Computed values

compound & space group & system & method & result & measured \\
\hline
HfGeSe & P4/nmm & - & r²SCAN & density ρ 9.70 g/cm³; E_hull (compound itself excluded from the hull) -28 meV per atom; atomization energy per atom 5.30 eV atom⁻¹; density of states at the Fermi energy 0.11 per eV per atom & density 9.8 g/cm³ (tetragonal, X-ray density from lattice parameters) \\
LiBH4 & F-43m & - & r²SCAN & density ρ 0.77 g/cm³; E_hull (compound itself excluded from the hull) 67 meV per atom; atomization energy per atom 3.16 eV atom⁻¹ & LiBH4 (Pnma): density 660 kg/m³ (298 K) \\
ZrN & Pm-3m & - & r²SCAN & density ρ 7.72 g/cm³; atomization energy per atom 6.24 eV atom⁻¹; density of states at the Fermi energy 0.43 per eV per atom & ZrN (Fm-3m): density 7290 kg/m³ (theoretical, fully dense); ZrN (cubic, Fm-3m): cohesive energy 7.51 eV per atom (atomization energy from thermochemical data at 298 K) \\
Li2MgSiPo4 & I-4 & - & r²SCAN & density ρ 5.52 g/cm³; E_hull (compound itself excluded from the hull) 70 meV per atom; atomization energy per atom 2.79 eV atom⁻¹ & - \\
Sc4AgC2I & R-3m & - & r2SCAN+rVV10 & density ρ 5.08 g/cm³; atomization energy per atom 5.28 eV atom⁻¹; density of states at the Fermi energy 0.624 per eV per atom & - \\
IrCa3C4 & C2/m & nonmagnetic calculation & r²SCAN & density ρ 4.64 g/cm³; atomization energy per atom 5.77 eV atom⁻¹; density of states at the Fermi energy 0.24 per eV per atom & - \\
WTaTe4 & Pm & - & vdW-DF-cx & density ρ 9.61 g/cm³; density of states at the Fermi energy 0.47 per eV per atom & - \\
CuNaCsI3 & Cmcm & - & r2SCAN+rVV10 & density ρ 4.63 g/cm³; E_hull (compound itself excluded from the hull) 15 meV per atom; atomization energy per atom 2.88 eV atom⁻¹ & - \\
NiThF6 & R-3 & - & r2SCAN+U & density ρ 7.62 g/cm³; E_hull (compound itself excluded from the hull) 115 meV per atom & - \\
BiRbSbF7 & P21 & - & r²SCAN & density ρ 5.02 g/cm³; E_hull (compound itself excluded from the hull) 38 meV per atom; atomization energy per atom 3.83 eV atom⁻¹ & - \\
Mg2OsH6 & R-3 & - & r2SCAN+rVV10 & density ρ 5.60 g/cm³; E_hull (compound itself excluded from the hull) -130 meV per atom; atomization energy per atom 3.32 eV atom⁻¹ & - \\
wurtzite BeS & - & - & r²SCAN & density ρ 2.36 g/cm³; atomization energy per atom 4.59 eV atom⁻¹ & BeS (F-43m): cohesive energy 824 kJ/mol (heats of formation); BeS (cubic, F-43m): density 2.36 g/cm³ (298 K) \\
ordered W0.5Mo0.5Se2 & P-6m2 & - & r2SCAN+D4 & density ρ 7.27 g/cm³; E_hull (compound itself excluded from the hull) 23 meV per atom & - \\
Na3InSiS4 & P21 & - & r²SCAN & density ρ 2.55 g/cm³; E_hull (compound itself excluded from the hull) 72 meV per atom; atomization energy per atom 3.52 eV atom⁻¹ & - \\
BeCa2SiS & R-3m & - & r²SCAN & density ρ 2.41 g/cm³; E_hull (compound itself excluded from the hull) 24 meV per atom; atomization energy per atom 4.33 eV atom⁻¹; density of states at the Fermi energy 0.10 per eV per atom & - \\
SnSrS2 & P4/mmm & - & r²SCAN & density ρ 4.30 g/cm³; atomization energy per atom 4.17 eV atom⁻¹ & - \\
Au3Rb4 & I-43d & - & r²SCAN & density ρ 5.61 g/cm³; E_hull (compound itself excluded from the hull) 25 meV per atom; atomization energy per atom 2.16 eV atom⁻¹; density of states at the Fermi energy 0.86 per eV per atom & - \\
ordered K0.25Na1.75BeI4 & Pm & - & r²SCAN & density ρ 3.61 g/cm³; E_hull (compound itself excluded from the hull) 12 meV per atom; atomization energy per atom 2.70 eV atom⁻¹ & - \\
Nb5Sb4 & I4/m & - & r²SCAN & density ρ 8.18 g/cm³; E_hull (compound itself excluded from the hull) -24 meV per atom; atomization energy per atom 5.07 eV atom⁻¹; density of states at the Fermi energy 0.46 per eV per atom & density 8.17 g/cm³ \\
Bi3CuZr5 & P63/mcm & - & r²SCAN & density ρ 9.66 g/cm³; E_hull (compound itself excluded from the hull) -68 meV per atom; atomization energy per atom 4.84 eV atom⁻¹; density of states at the Fermi energy 0.50 per eV per atom & - \\
BaNa2Rb2Sb2 & R-3m & - & r2SCAN+rVV10 & density ρ 3.83 g/cm³; atomization energy per atom 2.43 eV atom⁻¹ & - \\
RhMgLu2 & Fm-3m & - & r2SCAN+rVV10 & density ρ 9.52 g/cm³; E_hull (compound itself excluded from the hull) 116 meV per atom; atomization energy per atom 4.64 eV atom⁻¹; density of states at the Fermi energy 0.64 per eV per atom & - \\
Cd2CuLuSe4 & R3m & - & r2SCAN+rVV10 & density ρ 6.43 g/cm³; E_hull (compound itself excluded from the hull) 42 meV per atom; atomization energy per atom 3.77 eV atom⁻¹ & - \\
HfCdF6 & R-3 & - & r²SCAN & density ρ 4.91 g/cm³; E_hull (compound itself excluded from the hull) 22 meV per atom; atomization energy per atom 5.05 eV atom⁻¹ & - \\
InGeS3 & R-3 & - & r2SCAN+rVV10 & density ρ 4.23 g/cm³; E_hull (compound itself excluded from the hull) -8 meV per atom; atomization energy per atom 3.76 eV atom⁻¹ & - \\
TlClO3 & R3m & - & r²SCAN & density ρ 5.59 g/cm³; E_hull (compound itself excluded from the hull) 171 meV per atom; atomization energy per atom 2.72 eV atom⁻¹ & density 5.5 g/cm³ (trigonal) \\
ordered LuCuSe1.5S0.5 & P21/m & - & r2SCAN+D4 & density ρ 7.21 g/cm³; E_hull (compound itself excluded from the hull) 16 meV per atom & - \\
ZrBe & Cmcm & - & r²SCAN & density ρ 5.12 g/cm³; E_hull (compound itself excluded from the hull) 64 meV per atom; atomization energy per atom 4.83 eV atom⁻¹; density of states at the Fermi energy 0.74 per eV per atom & - \\
orthorhombic Ti2La2O7 & Cmc21 & - & r²SCAN & density ρ 5.78 g/cm³; E_hull (compound itself excluded from the hull) 6 meV per atom; atomization energy per atom 7.01 eV atom⁻¹ & Ti2La2O7 (P21): density 5.6 g/cm³ \\
Cs2SiOS2 & C2/m & - & r2SCAN+rVV10 & density ρ 3.48 g/cm³; E_hull (compound itself excluded from the hull) 47 meV per atom; atomization energy per atom 4.35 eV atom⁻¹ & - \\
BiTlCs2Br6 & P4/m & - & r2SCAN+rVV10 & density ρ 4.79 g/cm³; E_hull (compound itself excluded from the hull) 71 meV per atom; atomization energy per atom 2.86 eV atom⁻¹; density of states at the Fermi energy 0.12 per eV per atom & - \\
BaCuInSe3 & Cmcm & - & r²SCAN & density ρ 6.10 g/cm³; E_hull (compound itself excluded from the hull) 65 meV per atom; atomization energy per atom 3.77 eV atom⁻¹ & - \\